Computed values

With LAK on r2SCAN geometries, we obtain for an H atom (neighbours In at 2.01 Å (which has 5 O), In at 2.25 Å (4 O), In at 2.28 Å (4 O); nearest O at 2.65 and 2.74 Å) at an O vacancy holding one H (charge 0; as H on metal; the missing O was bonded to 3 In and 1 Zn; nearest metals In at 2.0 Å, In at 2.1 Å, In at 2.4 Å, Zn at 2.5 Å and Zn at 3.5 Å) in amorphous In-Ga-Zn oxide (In:Ga:Zn = 2:1:1) (remark: not checked against measurements; a learned potential made the glass; it may ionize in a larger cell; this form is never the stable one in HSE06) a ¹H isotropic hyperfine parameter a of 152 MHz, an A_min(¹H) (hyperfine principal value of smallest magnitude) of 145 MHz, a principal ¹H hyperfine coupling constant of intermediate magnitude of 146 MHz and a principal value of A(¹H) with the largest magnitude of 164 MHz.

Calculations on an H atom (neighbours Ga at 1.70 Å (which has 5 O), Ga at 1.76 Å (4 O); nearest O at 2.37 and 2.40 Å) at an O vacancy holding one H (charge 0; as H on metal; the missing O was bonded to 4 Ga; nearest metals Ga at 1.7 Å, Ga at 2.0 Å, Ga at 2.1 Å, Ga at 2.1 Å and Ga at 3.3 Å) in amorphous In-Ga oxide (In:Ga = 1:2) with r2SCAN (remark: not checked against measurements; a learned potential made the glass; this form is never the stable one in HSE06) yield a ¹H isotropic hyperfine parameter a of 11.8 MHz, an A_min(¹H) (hyperfine principal value of smallest magnitude) of 10.4 MHz, a principal ¹H hyperfine coupling constant of intermediate magnitude of 11.0 MHz and a principal value of A(¹H) with the largest magnitude of 14.0 MHz.